| Compound | Space group | Case | Functional | Remark | Result |
|---|---|---|---|---|---|
| SrPbS2 | #166 | - | r2SCAN meta-GGA | - | net spin moment 0.00 μB/atom |
| CrIn3Al8Sb12 | P1 | - | r2SCAN+rVV10 | - | formation energy from the elements -0.16 eV/atom |
| Pt3SnBi5 | P31m | - | DFT (PBEsol) | - | net spin moment 0.00 μB/atom |
| zincblende aluminum arsenide(110) slab | - | - | r2SCAN meta-GGA | on (110), next to Al and As | r2SCAN activation energy for dissociation of adsorbed H2 0.87 eV; dissociative adsorption barrier of gas-phase H2 (r2SCAN) 0.812 eV; dissociative chemisorption energy of H2 with fragments on neighbouring sites at the r²SCAN level -0.18 eV; energy of the H2 dissociation transition state with the r2SCAN functional 0.81 eV |
| Cs2(NO2)(NO3) | #46 | - | r2SCAN meta-GGA | - | formation energy from the elements -1.03 eV/atom |
| Na2CuP(100) slab | #63 | - | r2SCAN+rVV10 | - | surface formation energy 0.54 J m-2 |
| In5SnSb3Te | #1 | Cl interstitial defect | a hydrogen-like model (on r2SCAN+rVV10's band mass) | a hydrogen-like estimate | depth of the donor charge transition level from the CBM 0.00 eV; ionisation energy of the defect's deepest level with respect to the closer band edge 0.00 eV |
| AgBiOSe | #129 | - | r2SCAN+rVV10 | - | net spin moment 0.00 μB/atom |
| Lu24Cu23InO72 | #2 | - | r2SCAN+U | - | average volume per atom 10.9 A^3/atom |
| Cd2Al2O5 | R3m | - | HSE06 hybrid DFT | - | minimum direct CB1–CB2 splitting near the CBM (HSE06, up to 5 eV) 1.65 eV |
| La2Ni | Pnma | - | DFT (PBEsol) | - | shear modulus μ 14 GPa; Young's modulus of elasticity 38 GPa |
| Mg4HfN4 | #2 | neutral N-site vacancy, N-rich | r2SCAN meta-GGA | - | formation enthalpy 3.22 eV |